Simulation summary

* clean molybdenum (110) surface, (tert-butylimido)tris(dimethylamido)tantalum adsorbed on a full inhibitor layer of (dimethylamino)trimethylsilane (bound by SiMe3(NMe2) → SiC5H14N* + ½ H2; 2.0 per nm²), lateral cell area: 1.54 nm²: rev-vdW-DF2//r2SCAN+rVV10 (remark: not checked against measurements) adsorption energy of the intact molecule, negative when bound -0.52 eV
* clean copper (111) surface, reaction Mn(iPr-amd)2 → C16H33MnN4* + H* (by C-H scission; Mn(iPr-amd)2 = bis(N,N'-diisopropylacetamidinato)manganese), 1.48 nm² surface unit cell, gas-phase pressure of 10 Pa: transition-state theory on rev-vdW-DF2//r2SCAN+rVV10 (remark: this method missed its lab check on sticking probabilities; assumes that the H is carried off; crowded by its periodic images; the adsorbed molecule has a nearly broken bond; with estimated vibrations) log10(net TOF / s⁻¹) at 150 °C, without competing reactions 2.1, log10(net TOF / s⁻¹) at 250 °C, without competing reactions 3.4, log10(net TOF / s⁻¹) at 350 °C, without competing reactions 2.4, log10(net TOF / s⁻¹) at 450 °C, without competing reactions 1.7
* bare Ru(0001), reaction C3H8ClSi* + H2O → SiMe3Cl + OH* at a full inhibitor layer of chlorotrimethylsilane (bound by SiMe3Cl → SiC3H8Cl* + ½ H2; 2.5 per nm²), 1.57 nm² cell, gas at 10 Pa: transition-state theory on r2SCAN+rVV10 (remark: this method missed its lab check on layers' densities and losses; a barrierless path may exist; a higher saddle may lie on the way; other bonds change too; some of the layer's molecules broke further as it was packed) lg(k_rev/s⁻¹), T = 250 °C 3.1, log10 of the reaction probability at 250 °C -1.6
* amorphous MoO3 slab with a surface OH density of 4.1 per nm², modeling the native oxide on molybdenum, reaction O-H* + MoO2Cl2 → O-MoO2Cl* + HCl at a full inhibitor layer of pyridine (bound by pyridine → C5H4N* + H*; 2.0 per nm²), less one molecule per cell,, 1.46 nm² surface unit cell, gas-phase pressure of 10 Pa: transition-state theory on HSE06-D3(BJ)//r2SCAN+rVV10 (remark: not checked against measurements; a lower path may exist; from a constrained structure, not a true saddle; its electronic state is in doubt; one patch of a glass that a learned potential made; the constraint may raise the top; with estimated vibrations) activation energy for reaction out of the adsorbed state from the Arrhenius equation at 400 °C 1.39 eV, log10(k/s⁻¹) from the adsorbed state at 400 °C 2.8
* bare TiN(100), tricarbonyl(cycloheptatriene)molybdenum adsorbed on a full inhibitor layer of aniline (bound by aniline → C6H6N* + ½ H2; 4.5 per nm²), 1.78 nm² cell: r2SCAN+rVV10 (remark: not checked against measurements) adsorption energy of the intact molecule, negative when bound -0.52 eV
* a-HfO2 (6.7 OH/nm²) bearing O-MoH(C5H5)2* formed by O-H* + Cp2MoH2 → O-MoH(C5H5)2* + H2, reaction MoH(C5H5)2* + H2 → MoH2(C5H5)2* + H* (with that H on an atom that held the fragment), lateral cell area: 1.19 nm²: optB88-vdW//r2SCAN+rVV10 (remark: not checked against measurements; one patch of a glass that a learned potential made; the saddle may be that of another motion) transition-state energy relative to the separated reactants 1.02 eV
* a-SiO2 with a surface OH coverage of 4.1 per nm², reaction O-H* + Ru(EtCp)2 → O-Ru(EtCp)* + EtCpH (Ru(EtCp)2 = bis(ethylcyclopentadienyl)ruthenium) at a full inhibitor layer of (tert-butyl)(dimethylamino)dimethylsilane (bound by SiMe2(tBu)(NMe2) + H* → SiC6H15* + C2H7N; 2.1 per nm²), less one molecule per cell,, 1.45 nm² surface unit cell, gas-phase pressure of 10 Pa: transition-state theory on ωB97M-V//r2SCAN+rVV10 (remark: not checked against measurements; a higher saddle may lie on the way; an unconfirmed saddle; one patch of a glass that a learned potential made; the slab has a lower form; with estimated vibrations) activation energy for reaction out of the adsorbed state from the Arrhenius equation at 250 °C 2.66 eV, log10(k/s⁻¹) from the adsorbed state at 250 °C -14.6, lg(k_rev/s⁻¹), T = 250 °C 8.8, log10 of the reaction probability at 250 °C -23.7
* disordered RuO2 layer on Ru(0001), with 3.8 OH per nm² (a model of ruthenium's native oxide), reaction [C4H9S]* + Hf(NMe2)4 → NMe2* + [C4H9S]Hf(NMe2)3 (Hf(NMe2)4 = tetrakis(dimethylamido)hafnium) at a full inhibitor layer of butanethiol (bound by BuSH + OH* → C4H9S* + H2O; 3.8 per nm²), less one molecule per cell,, 1.57 nm² cell, gas at 10 Pa: transition-state theory on rev-vdW-DF2//r2SCAN+rVV10 (remark: not checked against measurements; from a constrained structure, not a true saddle; its electronic state is in doubt; one patch of a glass that a learned potential made; the reference layer relaxed to a lower form; the true top may be higher; with estimated vibrations) log10 of the reaction probability at 250 °C -10.1
* a-Al2O3 with a surface OH coverage of 7.2 per nm², reaction C8H17S* + H2 → OctSH + H* at a full inhibitor layer of 1-octanethiol (bound by OctSH + OH* → C8H17S* + H2O; 4.5 per nm²), lateral cell area: 1.11 nm²: r2SCAN+rVV10 (remark: one patch of a glass that a learned potential made; the slab has a lower form) final-state (FS) bond length of the new H–Al bond 1.59 angstrom
* clean tungsten (110) surface, (cyclopentadienyl)trimethoxohafnium adsorbed on a full inhibitor layer of aniline (bound by aniline → C6H6N* + ½ H2; 2.7 per nm²), less one molecule per cell,, 1.48 nm² surface unit cell, gas-phase pressure of 10 Pa: transition-state theory on r2SCAN+rVV10 (remark: not checked against measurements; with estimated vibrations) log10 of the fractional coverage of physisorbed or chemisorbed intact molecules in equilibrium with the gas at 250 °C, not counting reactions -8.1
* hydroxylated ZrO2(-111) in the monoclinic phase, with 4.5 bridging OH/nm², (1,3-cyclohexadiene)(p-cymene)ruthenium adsorbed, lateral cell area: 1.33 nm²: ωB97M-V//r2SCAN+rVV10 (remark: not checked against measurements) adsorption energy of the intact molecule, negative when bound -1.35 eV
* clean TiC(100), tricarbonyl(trimethylenemethane)ruthenium adsorbed, lateral cell area: 1.21 nm²: optB88-vdW//r2SCAN+rVV10 (remark: not checked against measurements; a lower, reacted state exists) adsorption energy of the intact molecule, negative when bound -1.49 eV
* bare cubic TaN(100), distorted versus amorphous SiO2 with 4.1 OH per nm², initial uptake of tetraisopropoxohafnium with no inhibitor, P_prec = 10 Pa: transition-state theory on rev-vdW-DF2//r2SCAN+rVV10 (no better than guessing on published processes) (remark: this method missed its lab check on sticking probabilities; first steps on ideal surfaces, not a film's selectivity; one patch of a glass that a learned potential made; the slab has a lower form; this approach missed its lab check on selectivity; uptake on TaN(100) may be too high) log10 of the uptake rate on TaN(100) over that on SiO2 at 150 °C 0.0, log10 of the uptake rate on TaN(100) over that on SiO2 at 250 °C 0.0, log10 of the uptake rate on TaN(100) over that on SiO2 at 350 °C 0.2
* wurtzite CoO(0001) with 5.7 bridging OH per nm² (a model of cobalt's native oxide), carrying the product of O-H* + Mo(NtBu)2(NMe2)2 → O-Mo(NtBu)2(NMe2)* + HNMe2, reaction Mo(NtBu)2(NMe2)* + H2 → MoH(NtBu)(NHtBu)(NMe2)*, lateral cell area: 1.40 nm²: r2SCAN+rVV10 (remark: the reference surface relaxed to a lower form) Bader net atomic charge of the reacting Mo at the saddle point 2.35 e, Bader net atomic charge of the reacting N at the saddle point -1.16 e
* hydroxylated wurtzite ZnO(0001), with 5.6 bridging OH per nm², tetrakis(dimethylamido)hafnium adsorbed on a full inhibitor layer of (dimethylamino)trimethylsilane (bound by SiMe3(NMe2) + H* → SiC3H9* + C2H7N; 2.8 per nm²), 1.44 nm² cell: HSE06-D3(BJ)//r2SCAN+rVV10 (remark: not checked against measurements; the polar slab has an unscreened field) adsorption energy of the intact molecule, negative when bound -0.61 eV
* a-Si3N4 surface bearing 4.3 NH2 groups and 4.3 NH groups per nm², reaction [C5H7O2]* + Ru(cymene)(chd) → [C5H7O2]Ru(cymene)* + chd (Ru(cymene)(chd) = (1,3-cyclohexadiene)(p-cymene)ruthenium) at a full inhibitor layer of acetylacetone (enol) (bound by Hacac + NH2* → C5H7O2* + NH3; 3.4 per nm²), less one molecule per cell,, 1.16 nm² surface unit cell, gas-phase pressure of 10 Pa: transition-state theory on rev-vdW-DF2//r2SCAN+rVV10 (remark: not checked against measurements; from a constrained structure, not a true saddle; its edge-sharing tetrahedra may be unusually reactive; one patch of a glass that a learned potential made; the products lie above the transition state; the slab has a lower form; with estimated vibrations) log10 of the reaction probability at 250 °C -23.2